Formula; Space group; Case; Functional; Remark; Result
Ti₃Ni₂Si₃; Cmcm; -; DFT (PBEsol); -; electronic density of states near the Fermi level (within about 0.4 eV) 0.656 states/eV per atom
NiV₂Se₆; C2/m; -; r2SCAN+D3(BJ); -; electronic density of states near the Fermi level (within about 0.4 eV) 0.302 states/eV per atom
Sc₅RuNi₂; I4/mcm; -; DFT (PBEsol); -; electronic density of states near the Fermi level (within about 0.4 eV) 0.931 states/eV per atom
LaSc3Al8; P3m1; neutral La-on-Sc antisite (next to 12 Al, 3 La and 1 Sc), 36-atom cell; HSE06 hybrid DFT; -; electronic density of states near the Fermi level (within about 0.4 eV) 0.446 states/eV per atom
L12 NbRh₃; -; substitutional calcium impurity at the niobium site, 25% Ca doping; SG4; -; electronic density of states near the Fermi level (within about 0.4 eV) 0.854 states/eV per atom
Hf6Ta2C5N3; Pm; neutral Hf vacancy (site 6 of 6), 32-atom cell; r2SCAN meta-GGA; -; electronic density of states near the Fermi level (within about 0.4 eV) 0.226 states/eV per atom
SrCaNi4Sn2; P-6m2; -; TASK; -; electronic density of states near the Fermi level (within about 0.4 eV) 0.589 states/eV per atom
Sc₅RhPd₄; P4/mmm; neutral palladium vacancy (8-fold site), 40-site supercell; DFT (PBEsol); -; electronic density of states near the Fermi level (within about 0.4 eV) 0.719 states/eV per atom
HfTa₂Si₂; P4/mbm; -; vdW-DF-C09; -; electronic density of states near the Fermi level (within about 0.4 eV) 0.295 states/eV per atom
PdAu₄In₂; Cmmm; -; HSE12s; -; electronic density of states near the Fermi level (within about 0.4 eV) 0.306 states/eV per atom
MnPtCu₂; P4/mmm; -; r2SCAN meta-GGA; -; "electronic density of states near the Fermi level (within about 0.4 eV) 0.258 states/eV per atom; spin polarisation near the Fermi level -13.25 %; maximum local spin moment 4.171 μB"
CsCl-type RhIn; -; substitutional zirconium impurity at the indium site, 12.5% Zr doping; MS1; -; electronic density of states near the Fermi level (within about 0.4 eV) 0.506 states/eV per atom
ScRuGa; P-62m; neutral scandium vacancy, 27-site supercell; DFT (PBEsol); -; electronic density of states near the Fermi level (within about 0.4 eV) 0.576 states/eV per atom
RuPtNi2Al2; P4mm; neutral Ru vacancy, 24-atom cell; r2SCAN+rVV10; -; electronic density of states near the Fermi level (within about 0.4 eV) 0.734 states/eV per atom
BaSrZnAl; R3m; neutral oxygen at an interstitial site, 28-site supercell; v2-sregTM; -; electronic density of states near the Fermi level (within about 0.4 eV) 0.919 states/eV per atom
Zr₃Co₂Au; P4/mmm; -; DFT (PBEsol); doubtful: the cells may be in different spin or electronic states, so their differences needn't come from the stated change; electronic density of states near the Fermi level (within about 0.4 eV) 1.099 states/eV per atom
LaCo₂SiP; I4mm; neutral oxygen at an interstitial site, 25-site supercell; r2SCAN meta-GGA; -; "electronic density of states near the Fermi level (within about 0.4 eV) 0.492 states/eV per atom; spin polarisation near the Fermi level 12.22 %; net spin magnetisation per cell 7.647 μB; maximum local spin moment 1.176 μB"
Y₃PtAu₂In₃; P31m; neutral hydrogen at an interstitial site, 27-site supercell; HSE06 hybrid DFT; -; electronic density of states near the Fermi level (within about 0.4 eV) 0.360 states/eV per atom
Mg2CoSn; P63/mmc; -; mTASK; -; electronic density of states near the Fermi level (within about 0.4 eV) 0.606 states/eV per atom
TiNi₃Si₄; Pmc2₁; neutral nickel vacancy (12-fold site), 32-site supercell; vdW-DF-cx; -; electronic density of states near the Fermi level (within about 0.4 eV) 0.448 states/eV per atom
InFeIr₂O₇; Imma; -; DFT-LDA; not the ground state; "electronic density of states near the Fermi level (within about 0.4 eV) 0.699 states/eV per atom; spin polarisation near the Fermi level -13.25 %; maximum local spin moment 3.448 μB"
Ba₂CuO₂F₂; I4/mmm; -; DFT (PBEsol); -; electronic density of states near the Fermi level (within about 0.4 eV) 0.120 states/eV per atom
In₃Se₄; P-43m; -; r2SCAN+SOC; -; electronic density of states near the Fermi level (within about 0.4 eV) 0.341 states/eV per atom
NiAgAl₃; P3m1; -; r2SCAN+rVV10; -; electronic density of states near the Fermi level (within about 0.4 eV) 0.207 states/eV per atom
Ir₂CuZn₃; P2/m; -; DFT (PBEsol); doubtful: it relaxed to a cell whose proportions differ from the given one's by over 8%; "electronic density of states near the Fermi level (within about 0.4 eV) 0.274 states/eV per atom; G_VRH 74.18 GPa; VRH Young's modulus 197.8 GPa; Poisson's ratio (Hill) 0.333; longitudinal sound speed in the polycrystalline material 4.668 km s⁻¹; transverse elastic wave velocity in the polycrystal 2.335 km s⁻¹"
Sc3MnS6; R3; Hf substituting for Sc (site 1 of 3), 1 in 9; DFT (PBEsol); doubtful: the average over energy may be far from the value at the Fermi level itself, and can even change the other way; electronic density of states near the Fermi level (within about 0.4 eV) 0.245 states/eV per atom
Ba₃LaTe₄; Cmmm; substitutional potassium impurity at the barium site (site 1 of 2), 1 in every 12 substituted; DFT (PBEsol); -; electronic density of states near the Fermi level (within about 0.4 eV) 0.338 states/eV per atom
CaFe₂SiP; I4mm; neutral silicon vacancy, 25-site supercell; DFT (PBEsol); -; "electronic density of states near the Fermi level (within about 0.4 eV) 0.728 states/eV per atom; spin polarisation near the Fermi level -17.66 %; net spin magnetisation per cell 5.908 μB; maximum local spin moment 1.591 μB"
Zr₃N₂; Immm; -; BEEF-vdW; -; electronic density of states near the Fermi level (within about 0.4 eV) 0.462 states/eV per atom
TiMo₃Si₂C₆; P3m1; -; DFT-LDA; -; electronic density of states near the Fermi level (within about 0.4 eV) 0.438 states/eV per atom
Y₈PtSe₃S₄; R-3m; -; r2SCAN meta-GGA; -; electronic density of states near the Fermi level (within about 0.4 eV) 0.448 states/eV per atom
In7Al; Fm-3m; neutral In vacancy (next to 2 Al and 10 In), 32-atom cell; MS1; doubtful; electronic density of states near the Fermi level (within about 0.4 eV) 0.535 states/eV per atom